## Be<sub>2</sub>Sn<sub>2</sub>As<sub>3</sub>P [C2, no. 5]
PBEsol, with HSE06's band energies results
magnitude of the Seebeck coefficient at a hole concentration of 10¹⁸ cm⁻³ in that model: 310 μV K⁻¹
hole density-of-states effective mass (HSE06 bands): 0.31 m_e
weighted electron mobility μ(m*<sub>DOS</sub>/m<sub>e</sub>)^(3/2): 190 cm²/Vs
hole weighted mobility μ<sub>w</sub> (mobility × DOS mass^(3/2)): 150 cm²/Vs
ambipolar charge-carrier mobility (μ<sub>amb</sub>): 466 cm²/Vs